Calculated properties

compound & case & method & remark & result \\
\hline
dimethylaluminum chloride (DMAC) adsorbed on F-terminated Si(111) with one F per outermost Si atom & not dissociated, surface concentration 0.87E14 cm-2 & RPA+rSE@PBEsol//r2SCAN+rVV10 & not checked against measurements; an idealized termination; counts from the monomer, though the vapour can be largely dimers; at best metastable, as a reacted form is lower in r2SCAN+rVV10 & adsorption energy (negative if bound) -0.47 eV \\
pyrrolidine adsorbed on α-cristobalite SiO2(101) with 4.9 single silanols per nm² & not dissociated, surface concentration 0.61E14 cm-2 & r2SCAN+rVV10 & this method missed its lab check & adsorption energy (negative if bound) -1.02 eV \\
CH3CH2I on Ru(0001) & - & r2SCAN+rVV10//rev-vdW-DF2 & the same calculation in rev-vdW-DF2 missed its lab check & adsorption energy (negative if bound) -1.64 eV; formation energy (against CH4(g), HI(g) and H2(g)) -0.26 eV \\
CF adsorbed on amorphous Al2O3 with 7.2 OH per nm² & coverage 0.90 per nm², intact & r2SCAN+rVV10 & not checked against measurements; one small patch, and a learned potential made the glass; the surface is metastable, as it has a lower form; at best metastable, as a reacted form is lower in r2SCAN+rVV10; a bond of the surface opens & adsorption energy (negative if bound) -1.69 eV \\
atomic N adsorbed on hydroxylated monoclinic HfO2(-111), with 2.3 terminal OH, 2.3 bridging OH and 2.3 H2O per nm² & coverage 0.76 per nm² & r2SCAN+rVV10 & not checked against measurements; at best metastable, as a reacted form is lower in r2SCAN+rVV10; a bond of the surface opens & adsorption energy (negative if bound) -1.52 eV; adsorption energy (against half a free N2 molecule) 3.27 eV \\